Simulation summary

## monoclinic HfO2 (P21/c), interstitial Ag, charge +2, spin 1/2, about Ci symmetry, nucleus: Hf with 7 O at 2.03 to 2.25 Å and 1 Ag at 2.59 Å, 2.59 Å from the atom with the most spin, mean of 2 alike
r2SCAN on HSE06 geometries results
remark: hardly checked against measurements for such a metal; the isotropic part lacks core polarization
isotropic ¹⁷⁷Hf hyperfine coupling a: -8.31 MHz
axial ¹⁷⁷Hf hyperfine coupling b (A∥ = a + 2b): -0.49 MHz